Simulation summary

crystal, system, functional, remark, decadic logarithm of the reaction rate constant in cm³ per molecule per second at 100 °C in the high-pressure limit, decadic logarithm of the reaction rate constant in cm³ per molecule per second at 200 °C in the high-pressure limit, decadic logarithm of the reaction rate constant in cm³ per molecule per second at 300 °C in the high-pressure limit, decadic logarithm of the reaction rate constant in cm³ per molecule per second at 400 °C in the high-pressure limit
gas-phase reaction Si(CH3)3(N(CH3)2) + Si(OH)(CH3)(OSiH3)2 → Si(CH3)(OSiH3)2(OSi(CH3)3) + HN(CH3)2, second reactant: a molecular model of a silanol beside a methyl; surface modeled: a low-k organosilicate, transition-state theory with Eckart tunneling on PW6B95-D3(BJ)//ωB97X-D3(BJ), "not checked against measurements; part of the path wasn't followed, so the barrier may be higher", -21.7, -20.9, -20.3, -19.9
homogeneous gas reaction in which Ru(CH₂CHCHCH₂)(CO)₂ oxidatively adds SiH₂Cl₂ to afford Ru(CH₂CHCHCH₂)(SiH₂Cl)Cl(CO)₂, -, transition-state theory with Eckart tunneling on r2SCAN-D4//ωB97X-D3(BJ), "the same calculation in ωB97M-V missed its lab check on rates; overstated, as the saddle lies below the reactants; may be far slower at low pressure", -15.2, -15.4, -15.5, -15.6